## lanthanum heptatantalate in Amm2, no. 38
HSE06 results
computed lowest direct bandgap: 4.60 eV

## Mg2ZnF6 in Pnnm, temperature: 300
r²SCAN results
c-axis lattice thermal conductivity at 300 K from the Boltzmann transport equation with r2SCAN: 13.99 W/(m K)

## Ru5 Ta3 in Pbam, no. 55
r²SCAN results
atomic volume: 15.2 Å³ per atom

## Cu5 Li2 S5 in R-3m, no. 166
r²SCAN results
modulus of rigidity: 20 GPa
modulus of elasticity: 55 GPa

## Ni3 O6 Si1(0001) in R3, no. 146
r2SCAN+U results
surface formation energy: 1.07 J m⁻²

## B1 Li1 Si1 in P6_3mc, no. 186
r²SCAN results
computed bandgap energy: 0.95 eV

## Ga2 Pb1 Te4 in I422, no. 97
r2SCAN+rVV10 results
density ρ: 6.44 g cm⁻³
E_compound − E_competing phases: 38 meV per atom
cohesive energy of the solid: 3.12 eV per atom

## Ba2 Pb5 Te2 in P4/nmm, no. 129
r2SCAN+rVV10 results
atomic volume: 36.8 Å³ per atom

## Hg2 Se6 Ta3 in P3m1, no. 156
r2SCAN+rVV10, with independent particles results
Im(ñ) of the film at 193 nm: 2.02
index of refraction of the film at 193 nm: 1.83
thickness giving an optical density (OD) of 3 at a wavelength of 193 nm: 53 nm

## ZnInOF3 in Amm2
r2SCAN+rVV10 results
incompressibility: 126 GPa

## C4 O1 Sc1 Ti4 in P4/nmm, no. 129
r²SCAN results
formation energy: -1.45 eV per atom

## Mg2 O3 Zn1 in Immm, no. 71, temperature: 300
Boltzmann equation in r2SCAN results
average κL at 300 K (BTE, r2SCAN): 17.30 W/(m K)
lowest directional κL at 300 K (r2SCAN): 15.4 W/(m K)
ratio of maximum to minimum directional lattice thermal conductivity at 300 K from the Boltzmann transport equation with the r2SCAN functional: 1.31
mean phonon Γ/ω at 300 K (r2SCAN BTE): 1.91 %
fraction of the phonon thermal conductivity carried by interband tunneling at 300 K (r2SCAN BTE): 3.07 %

## Be4 Mg1 Se4 Te1 in I-4, no. 82
DD-RSH-CAM with spin-orbit coupling results
computed bandgap energy: 3.65 eV

## In1 Na2 Pt1 in P6_3/mmc, no. 194
r²SCAN results
photon-energy span of the hyperbolic band: 0.00 eV
C*: 9
L* value: 80
colour coordinate a*: -2
CIELAB b*: 9
lowest plasma energy ħω_p over all polarisations: 4.37 eV

## V3AlC2 in P63/mmc
r²SCAN results
modulus of rigidity: 163 GPa
modulus of elasticity: 389 GPa

## Cs2 Mg1 Sn1 Te4(001) in C2/c, no. 15
r2SCAN+rVV10 results
surface formation energy: 0.21 J m⁻²

## CoGaAl2 in Cmcm
r²SCAN results
density ρ: 5.48 g cm⁻³
E_compound − E_competing phases: 98 meV per atom
cohesive energy of the solid: 3.92 eV per atom
electronic DOS g(EF): 0.19 per eV per atom

## magnesium tetraboride in Pnma, no. 62
HSE06 results
total magnetic moment per atom: 0.00 μB/atom

## TiSn2GeO6 in R3m
r²SCAN results
formation energy: -1.92 eV per atom

## Bi2 Hf5 Pt1 in I4/mcm, no. 140
r2SCAN+rVV10 results
formation energy: -0.45 eV per atom

## La6IrO12 in R-3
r²SCAN results
thermal-conductivity-weighted median phonon mean free path at 300 K from r2SCAN BTE calculations: 37.8 nm
r2SCAN BTE 4ph share of heat-carrying phonon scattering at T = 300 K: 4.8 %

## Hg2 S3 Zn1 in Imm2, no. 44
r2SCAN+rVV10 results
density ρ: 6.69 g cm⁻³
E_compound − E_competing phases: 38 meV per atom
cohesive energy of the solid: 2.51 eV per atom

## potassium dithioferrate(104) in Pbca, no. 61
r²SCAN results
surface formation energy: 0.57 J m⁻²

## Li4 Mo1 O5 in P-1, no. 2
r2SCAN+U results
fraction of the positive contribution to thermal expansion canceled by modes with negative Grüneisen parameters at 300 K (r2SCAN+U): 6 %

## Bi2FeInO6 in P21/c
r2SCAN+U results
atomic volume: 12.9 Å³ per atom

## Cu1 F4 Zn1 in C2/m, no. 12, temperature: 300
Boltzmann equation in the hybrid HSE06 results
HSE06 average phonon linewidth-to-frequency ratio at 300 K: 3.7 %
off-diagonal fraction κOD/κL at 300 K from phonon Boltzmann transport at the HSE06 level: 7.60 %

## spinel V3O4
r²SCAN results
atomic volume: 10.7 Å³ per atom

## B12 Ru5 Tc1 in P-62m, no. 189, spin-orbit: if heavy
anisotropic Eliashberg theory in r2SCAN results
anisotropic Eliashberg Tc (r2SCAN, with any spin-orbit correction): 0.1 K

## SrGa2O4 in P21/m
r2SCANh results
optical dielectric constant: 3.46
lowest zone-centre optical mode frequency: 101 cm⁻¹
maximum zone-center phonon frequency with LO-TO splitting: 663 cm⁻¹

## Ga2 Nb3 in P4/mbm, no. 127
r2SCAN+rVV10 results
total magnetic moment per atom: 0.00 μB/atom

## Al1 Fe1 K2 Mn4 O12 in C2/m, no. 12
r2SCAN+U results
atomic volume: 13.8 Å³ per atom

## indium monosulfide in P6_3/mmc, no. 194, gap: HSE06, wavelength: 589, thickness: 500
r2SCAN with spin-orbit coupling, by independent particles and with the shift to HSE06's gap, where absorption reaches 1 per μm results
photon energy at which the absorption coefficient reaches 1 μm⁻¹ with spin-orbit coupling: 1.73 eV